Computed values

Within AM05, orthorhombic ordered Ta0.25Nb0.75Mo [Pmmm] is found to have a DOS near EF (about ±0.2 eV) of 0.609 states/eV per atom.
tetragonal ZnHf2La [P4/mmm] was studied in HSE, where its calculated energy band gap equals 0.0 eV.
Within BEEF-vdW, cubic spinel Ga2ZnO4 (+3% uniaxial strain along [110], other dimensions held) is found to have a calculated energy band gap of 2.1 eV.
SrGeF6 [Fm-3m] was studied in GGA-PBEsol, where its Hill-averaged Poisson ratio equals 0.334.
Within GGA-PBEsol, tetragonal NbZrP [I4/mmm] (remark: without LO-TO splitting) is found to have a top zone-centre optical mode of 334 1/cm.
Within GGA-PBEsol, TaNi2Al [Fm-3m] (on the lattice of TaNi2Ga) is found to have a total magnetic moment per atom of 0.0 μ_B/atom.
Within optB88-vdW, monoclinic LuSbI6 [C2] (+1% biaxial strain in the (001) plane) is found to have a cell volume per atom of 43 Å³/atom.
Within HSEsol, MgSc2HfO6 [R-3] is found to have a calculated energy band gap of 6.5 eV.
Within GGA-PBEsol, rhombohedral LuNaSb2O6 [R3] is found to have a formation energy from the elements of -2.0 eV per atom.
Within PET-OMat-S (machine-learned potential), tetragonal ordered Cd0.4Hg0.4Zn0.2S [I-4m2] is found to have a lowest optical phonon frequency at Γ (imaginary shown as negative) of 27.07 1/cm.
Ti4N [Pm-3m] was studied in PET-OMAD-S (machine-learned potential), where its polycrystalline longitudinal elastic wave velocity vl equals 6.974 km s⁻¹, its vt (polycrystal) equals 3.619 km s⁻¹ and its Debye temperature from elastic constants equals 500.3 K.
tetragonal CdAg2SiSe4 [I-42m] (-0.5% uniaxial strain along [001]) was studied in HSE, where its average transverse strain equals 0.196 %.